Computed values

Compound & Symmetry & System & Theory & Result \\
\hline
Ca3 Y1 & R-3m & - & DFT (r2SCAN) & mean Bader charge (Ca) 0.47 e; mean Bader charge (Y) -1.28 e \\
Bi1 F6 Rb1 & R-3 & - & DFT (r2SCAN) & shear modulus 9.9 GPa; Young's modulus 25.0 GPa; Poisson ratio 0.26; density 5.07 g/cm³; hydrostatic bulk modulus 17.1 GPa; universal anisotropy index 1.3 \\
Eu1 H8 K1 N4 & C2/c & - & DFT (r2SCAN) & volume 11.5 Å³/atom \\
Pd6 Pt1 Sc1 & P4/mmm & - & DFT (r2SCAN) & interband ε2 (3 eV) 15; interband ε2 (5 eV) 6.3 \\
YFe5B2 & Immm & - & DFT (r2SCAN) & width of hyperbolic range 0.00 eV; mean interband ε2 from 800 to 2500 nm 37 \\
Ca3 Sc1 Se4 & Cmmm & - & DFT (r2SCAN) & magnetic moment 0.02 μB/atom \\
Ca1 Cu2 Mg4 & P4_2/mnm & - & DFT (r2SCAN) & field gradient Vzz (Mg) 0.83 ×10²¹ V/m²; field gradient's asymmetry (Mg) 0.80; quadrupole coupling size (Mg) 3.97 MHz; highest NQR line (Mg) 1.09 MHz; field gradient Vzz (Cu) 1.39 ×10²¹ V/m²; field gradient's asymmetry (Cu) 0.25 \\
Cu3 La2 Pd4 & Cmce & - & DFT (r2SCAN) & colour CIELAB (L*) 78; colour CIELAB (a*) 2; colour CIELAB (b*) 2; colour CIELAB (C*) 3 \\
Br3 Pb1 Rb1 & Cmcm & - & r2SCAN+rVV10 shifted to the HSE06 gap & refractive index at 589 nm (along a) 2.09; refractive index at 589 nm (along b) 2.05; refractive index at 589 nm (along c) 2.14 \\
N2 Te1 Th1 Zr1 & P2_1/m & - & DFT (r2SCAN) & nearest neighbours (Zr–N) 2.08 Å; nearest neighbours (Th–N) 2.33 Å; nearest neighbours (Zr–Te) 3.02 Å \\
Ba3 Hf1 O9 V2 & C2 & - & r2SCAN+U & field gradient Vzz (Hf) -7.26 ×10²¹ V/m²; field gradient's asymmetry (Hf) 0.42; quadrupole coupling size (Hf) 592 MHz; highest NQR line (Hf) 124 MHz; field gradient Vzz (V) -2.96 ×10²¹ V/m²; field gradient's asymmetry (V) 0.26 \\
In2 Pd2 Y1 & P4/nmm & - & DFT (r2SCAN) & unscreened plasma energy of free electrons 4.47 eV; least unscreened plasma energy over polarisations 2.96 eV; lowest plasmon 11.63 eV; plasmonic quality −ε1/ε2 at 633 nm 0.74; sunlight absorbed by an opaque piece 37 %; daylight through a 10 nm film 42 % \\
Li2 Ni1 O7 P2 & P2_1 & - & r2SCAN+U & field gradient Vzz (Ni) 1.70 ×10²¹ V/m²; field gradient's asymmetry (Ni) 0.40; quadrupole coupling size (Ni) 6.66 MHz; highest NQR line (Ni) 3.42 MHz \\
Ac1 O2 Sc1 Se1 & P4mm & - & DFT (r2SCAN) & energy above hull 75 meV/atom; cohesive energy 6.45 eV/atom; density 6.22 g/cm³; formation energy with spin-orbit coupling -3.293 eV/atom \\
Ho1 Pt1 Sn1 & P-62m & 119Sn Mössbauer spectrum & DFT (r2SCAN) & isomer shift against CaSnO3 or SnO2 (Sn) 1.61 mm/s; quadrupole splitting (Sn) -0.65 mm/s; field gradient Vzz (Sn) 7.38 ×10²¹ V/m²; field gradient's asymmetry (Sn) 0.59 \\
C1 Fe2 Ru1 Sc1 & P4/mmm & - & DFT (r2SCAN) & reflectance (450 nm) 42 %; reflectance (550 nm) 46 %; reflectance (633 nm) 53 %; reflectance (650 nm) 53 % \\